Compound & Symmetry & Case & Functional & Remark & Surface energy [J/m2] \\
\hline
Hf2NiSi2 & P4/mbm & (100) surface, 12.3 Å film & PBEsol & - & 2.31 \\
Al3 Pd2 Pt1 Zr3 & No. 189 & (10-10) surface, slab thickness = 17.9 Å & PET-OMat-S (machine-learned potential) & - & 1.73 \\
N1 Y5 & No. 166 & (11-20) surface, slab thickness = 3.5 Å & HSE06 & doubtful: it includes the strain energy of another functional's geometry & 1.08 \\
germanium ditelluride & No. 122 & (110) surface, slab thickness = 8.3 Å & PET-OMAD-S (machine-learned potential) & - & 0.24 \\
cubic Rb₃Bi & No. 225 & (110) surface, slab thickness = 9.5 Å & HISS+SOC & doubtful: it includes the strain energy of another functional's geometry & 0.22 \\
Co2 Sn1 Zr2 & No. 65 & (110) surface, slab thickness = 7.4 Å & HSE06 & doubtful: it includes the strain energy of another functional's geometry & 1.86 \\
PbTe2 & I4/mcm & (100) surface, 3.4 Å film & r²SCAN & - & 0.38 \\
nickel bismuthide & No. 63 & (100) surface, slab thickness = 7.4 Å & HSE03+SOC & doubtful: it includes the strain energy of another functional's geometry & 0.73 \\